Calculated properties

Q: What does DFT (LDA) give for SnSi4C (Imm2) (at 12 GPa)?
A: The electronic density of states near the Fermi level (within about 0.2 eV) is 0.217 states/eV per atom.